DFT results

At the PBE level, Bi incorporated on the Pd sublattice in Ag₂PdO₂ (space group C2/m) (1 in 7) shows a substitution energy of -0.2 eV.
At the MEAM (force field) level, Pd₂Ni₅ (space group C2/m) shows a bulk modulus of 187 GPa.
At the HSE06@PBE level, wurtzite ZnSe (101̄0) (6.9 Å film) shows an electron affinity of 3.5 eV. Measurements on ZnSe (F-43m) find an electron affinity of 3.9 eV.
At the PBE level, Mg₅ZnO₆ (space group C2/m) (remark: doubtful: it includes the strain energy of another functional's geometry) shows a formation energy of -2.4 eV/atom.
At the PBEsol level, Cr incorporated on the Fe sublattice (site 2 of 3) in Fe₃Co₁₀Ni (space group P3m1) (16.7% Cr) shows a lattice constant a of 2.455 Å, a lattice constant c of 28.12 Å, a mean distance from the doped site to its 12 nearest neighbours of 2.435 Å and a change in volume per atom of -0.204 %.
At the r²SCAN level, ordered Ge₀.₅Si₀.₅O₂ (1 0 0) (space group C2/m) (4.4 Å film) shows a calculated smallest direct gap of 0.661 eV.
At the PBEsol level, Ti₂NCl (space group P3̄m1) shows a density of states within about 0.2 eV of the Fermi level of 0.706 states/eV per atom, a mean Fermi velocity of 1.974 10⁵ m/s, a shear modulus (Hill average) of 72.61 GPa, a Young's modulus (Hill average) of 185.3 GPa, an elastic constant C11 of 280.4 GPa and an elastic constant C12 of 41.58 GPa.
According to PBE, ordered Cd₀.₅Hg₀.₅S₀.₅Te₀.₅ (112̄0) (space group P3m1) (4.5 Å film) has an electron affinity of 3.8 eV.
At the vdW-DF-cx level, TiHfCN (112̄0) (space group R3m) (4.7 Å film) shows a density of states within about 0.2 eV of the Fermi level of 0.359 states/eV per atom.
At the PBE level, Cd substituting for In (site 1 of 4) in In2GaN3 (space group P3m1) (25% Cd) shows a calculated gap between filled and empty levels of 0.000 eV.
According to PBE+D3, a sheet of PbSiN2 (space group P3m1) (1 layer) (remark: doubtful) has an electron affinity of 4.6 eV.
According to PBEsol, ordered AlP₀.₅As₀.₅ (space group Cm) has a calculated band gap of 1.4 eV.
At the r²SCAN level, Ag₂PdSn (1 0 0) (space group Pmmn) (4.7 Å film) shows a density of states within about 0.2 eV of the Fermi level of 0.521 states/eV per atom.
According to PET-OMat-S (machine-learned potential), ordered Hf₀.₅Zr₀.₅N (0 0 1) (space group Pmmn) (16.5 Å film) has a surface energy of 1.5 J/m2.
At the PBE level, PbSiCSn (space group Cm) shows a volume of 23 Å³/atom.
According to r²SCAN, Sc incorporated on the Ti sublattice in macedonite (PbTiO₃) (16.7% Sc) has a lattice constant a of 3.877 Å, a lattice constant c of 4.406 Å, a mean distance from the doped site to its 5 nearest neighbours of 2.060 Å and a change in volume per atom of 1.525 %.
According to LDA, InGaNAs (112̄0) (space group R3m) (3.7 Å film) has a surface energy of 0.7 J/m2.
At the PBEsol level, ordered Ga₀.₂Al₀.₈As (space group I4̄) (remark: doubtful) shows a mean electron effective mass of 0.32 m_e.
According to PBE, Be₄CuAl (space group Cm) (under -4.5% of biaxial strain in the (110) plane) has a lattice constant a of 7.356 Å, a lattice constant b of 4.142 Å and a lattice constant c of 4.450 Å.
According to RPBE+D3, KSr₂AsI₂ (112̄0) (space group P6̄m2) (9.0 Å film) has a calculated band gap of 0.8 eV.
At the PET-OMAD-S+D3(BJ) (machine-learned potential) level, a neutral native Se interstitial in NaSbSeTe (space group Pmn2₁) (32-atom cell, from the pure elements) shows a formation energy of 0.9 eV.
At the PBE+D3(BJ) level, Hf3VSe8 (space group C2/m) (remark: doubtful) shows a density of states within about 0.4 eV of the Fermi level of 0.452 states/eV per atom.
According to PBEsol, Mo incorporated on the Hf sublattice in HfZrCN (space group R3m) (1 in 7) (remark: doubtful: it includes the strain energy of another functional's geometry) has a substitution energy of 2.6 eV.
According to PBEsol, ordered ScIn₀.₅Ga₀.₅O₃ (space group R3) has a bulk modulus of 185 GPa.